DFT results

Hf₅N₄ (I4/m, no. 87), no spin; DFT (r2SCAN); volume 12.8 Å³ per atom
Sc4TiN5 (C2/m); DFT (r2SCAN); volume 10.9 Å³ per atom